When an orthorhombic PtSi(101)/cubic ZnSe(110) stack is calculated with r²SCAN+rVV10, the minimum interfacial distance is 2.50 Å and the interface dipole Δ is -0.01 eV.
When a tetragonal Ta2Se(001)/cubic CuBr(110) stack is calculated with r²SCAN+rVV10, the minimum interfacial distance is 2.51 Å and the interface dipole Δ is -0.73 eV.
We ran r²SCAN+rVV10 on a TiSi2(010) (Fddd)/trigonal Ge2Sb2Te5(0001) stack and found that its minimum interfacial distance is 2.81 Å and its interface dipole Δ is -0.01 eV.
When a cubic NdSe(100)/SnSe(010) (Cmcm) stack is calculated with r²SCAN+rVV10, the minimum interfacial distance is 3.14 Å and the interface dipole Δ is -0.98 eV.
When Fm-3m Al(100) on Fdd2 TiP2S6(100) is calculated with r²SCAN+rVV10, the minimum interfacial distance is 2.26 Å and the interface dipole Δ is -0.96 eV.
We ran r²SCAN+rVV10 on Fm-3m VH2(111) on R-3m Sb2Te3(0001) and found that its minimum interfacial distance is 2.61 Å and its interface dipole Δ is 0.13 eV.
We ran r²SCAN+rVV10 on Im-3m W(111) on P63/mmc BN(0001) and found that its minimum interfacial distance is 2.38 Å and its interface dipole Δ is 1.01 eV.
We ran r²SCAN+rVV10 on a hexagonal Ti(10-10)/tetragonal CdAs2(110) stack and found that its minimum interfacial distance is 2.46 Å and its interface dipole Δ is 0.03 eV.